Simulation summary

We ran r2SCAN-D4//ωB97X-D3(BJ) on the dissociative (e,2e) reaction of gas-phase TaCl4(NiPr2) leading to neutral TaCl4 and structurally rearranged NiPr2⁺ (remark: not checked against measurements) and found that its thermodynamic threshold (T = 0 K) is 7.88 eV. When the gas-phase ion-pair formation e⁻ + Mn(iPr-amd)2 → Mn(iPr-amd)⁺ + iPr-amd⁻ + e⁻ (iPr-amd: N,N'-diisopropylacetamidinato) is calculated with B2GP-PLYP-D3(BJ)//ωB97X-D3(BJ) (remark: not checked against measurements), the thermodynamic threshold (T = 0 K) is 8.05 eV. When the gas-phase dissociative electron attachment e⁻ + Mg(NHMe)(NEtMe) → Mg(NEtMe) + NHMe⁻ is calculated with B2GP-PLYP-D3(BJ)//ωB97X-D3(BJ) (remark: not checked against measurements), the thermodynamic threshold (T = 0 K) is 2.80 eV. We ran r2SCAN-D4//ωB97X-D3(BJ) on the gas-phase dissociative ionization e⁻ + NiF(iPr-amd) → Ni(iPr-amd)⁺ + F + 2 e⁻ (iPr-amd: N,N'-diisopropylacetamidinato) (remark: not checked against measurements) and found that its thermodynamic threshold (T = 0 K) is 11.23 eV. When the gas-phase ion-pair formation e⁻ + Hf(NMe2)3(O2CH) → Hf(NMe2)3⁺ + O2CH⁻ + e⁻ is calculated with r2SCAN-D4//ωB97X-D3(BJ) (remark: not checked against measurements), the thermodynamic threshold (T = 0 K) is 7.64 eV. When the gas-phase dissociative ionization e⁻ + BMe2(CH2tBu) → BMe2 + CH2tBu⁺ (rearranged) + 2 e⁻ is calculated with CCSD(T)//ωB97X-D3(BJ) (remark: not checked against measurements), the thermodynamic threshold (T = 0 K) is 10.86 eV. We ran CCSD(T)//ωB97X-D3(BJ) on the gas-phase dissociative ionization e⁻ + La(NMe2)2(OH) → La(NMe2)2⁺ + OH + 2 e⁻ (remark: not checked against measurements) and found that its thermodynamic threshold (T = 0 K) is 9.79 eV. When the gas-phase ion-pair formation e⁻ + Hf(OMe)4(py) → Hf(OMe)4⁻ + pyridine⁺ + e⁻ (py: pyridine) is calculated with r2SCAN-D4//ωB97X-D3(BJ) (remark: not checked against measurements), the thermodynamic threshold (T = 0 K) is 10.10 eV. We ran ωB97M-V//ωB97X-D3(BJ) on the gas-phase ion-pair formation e⁻ + BCl2(hfac) → BCl2⁺ + hfac⁻ + e⁻ (hfac: hexafluoroacetylacetonato) (remark: not checked against measurements) and found that its thermodynamic threshold (T = 0 K) is 8.76 eV. We ran r2SCAN-D4//ωB97X-D3(BJ) on the gas-phase dissociative ionization e⁻ + IrCp(vtms) → IrCp + SiMe3(vinyl)⁺ + 2 e⁻ (vtms: vinyltrimethylsilane) (remark: not checked against measurements) and found that its thermodynamic threshold (T = 0 K) is 12.24 eV. When the gas-phase dissociative ionization e⁻ + NiH(dmamp) → NiH + dmamp⁺ (rearranged) + 2 e⁻ (dmamp: 1-dimethylamino-2-methyl-2-propoxo) is calculated with ωB97M-V//ωB97X-D3(BJ) (remark: not checked against measurements), the thermodynamic threshold (T = 0 K) is 8.25 eV. We ran ωB97M-V//ωB97X-D3(BJ) on the gas-phase dissociative ionization e⁻ + TeMe(NEt2) → TeMe⁺ + NEt2 + 2 e⁻ (remark: not checked against measurements) and found that its thermodynamic threshold (T = 0 K) is 9.99 eV.